crystal & symmetry & functional & result \\
\hline
Hf1 S1 Se1 & P3m1, no. 156 & r²SCAN+D3(BJ) & volume 23.8 Å³ per atom \\
sodium yttrium silver bromide (Na₂YAgBr₆) & R3, no. 146 & DFT-HSE06 & elastic stiffness c44 3.39 GPa; highest zone-center phonon frequency of the computed cell 202.0 cm^-1; Poisson's ratio (Voigt–Reuss–Hill average) 0.318; polycrystalline longitudinal sound velocity 2.232 km s⁻¹; isotropic aggregate VS 1.153 km s⁻¹; Debye temperature derived from elastic moduli 120.4 K \\
Zn-Au-Al compound ZnAu₂Al & P4/mmm, no. 123 & DFT-PBEsol & calculated bandgap energy 0.00 eV \\
Br1 Ca1 Cl5 Mg1 Tl2 & P1, no. 1 & DFT-PBEsol & volume 26.6 Å³ per atom \\